{"formula": "Sn2SiGe5", "sg": "P3m1", "xc": "r²SCAN", "mixing energy relative to SnGe₃ and SnSi₃ in the P3m1 structure [meV per atom]": 1.538}